Computed values

amorphous SiO2 with 1.4 free OH per nm², etch step (*O)3Si(OH) + HF(g) + HF(g) → (*O)2SiF(OH) + *OH + HF(g) (HF breaking the Si-O back bond, with a second HF as the proton's relay), at the Si that starts bonded to O at 1.62, O at 1.64, O at 1.64 and O at 1.66 Å, whose 1.66 Å bond breaks, 1.45 nm² cell / HSE06-D3(BJ)//r2SCAN+rVV10 (remark: one patch of a glass that a learned potential made; one site of one small amorphous model; other bonds change too; the surface is metastable, as it has a lower form) / calculated electronic band gap of the thin slab in the transition structure, with surface states included: 6.70 eV / calculated electronic band gap of the thin slab model at the end of the step, including surface states, with any evolved gas removed: 7.10 eV / slab HOMO energy vs. vacuum after reaction, with any gas-phase product removed: -8.61 eV / position of the slab's lowest empty electronic level after the step and loss of any gaseous product (vacuum level set to zero): -1.50 eV
(0001) surface of β-Si<sub>3</sub>N<sub>4</sub> terminated by Cl (6.0 nm⁻²) and NH (6.0 nm⁻²), etch step (*N)2(*NH)SiCl + H2O(g) → (*N)2(*NH)Si(OH) + HCl(g) (H2O replacing Cl), A<sub>cell</sub> = 1.50 nm² / HSE06-D3(BJ)//r2SCAN+rVV10 (remark: one edge is a state of the slab's back) / calculated HOMO–LUMO gap of the thin slab before the step, including surface states: 4.97 eV / E<sub>HOMO</sub> (slab, before reaction, vs. vacuum): -7.06 eV / vacuum-referenced lowest unoccupied eigenvalue of the slab prior to the step: -2.09 eV / calculated electronic band gap of the thin slab in the transition structure, with surface states included: 4.96 eV / calculated electronic band gap of the thin slab model at the end of the step, including surface states, with any evolved gas removed: 5.01 eV / slab HOMO energy vs. vacuum after reaction, with any gas-phase product removed: -7.03 eV